| compound | case | theory | remark | E_t − E_v (+4/+2), 4H-SiC [eV] |
|---|---|---|---|---|
| O vacancy with added 2 H near the interface of SiO2 on 4H-SiC(11-20) | 0.6 Å deep in a-SiO2, measured from interface 1 | HISS | one site in one model; one charge is only metastable; the passivant doesn't stay bonded at the defect; a nearby site is lower; a lower state of another sort isn't counted; the same calculation in HSE06 missed its lab check | -1.16 |